Formula & System & Theory & Remark & Adiabatic ionization energy [eV] & Adiabatic EA [eV] \\
\hline
gaseous ZnBrI & name: bromoiodozinc & ωB97M-V//ωB97X-D3(BJ) & not checked against measurements & 9.82 & 1.27 \\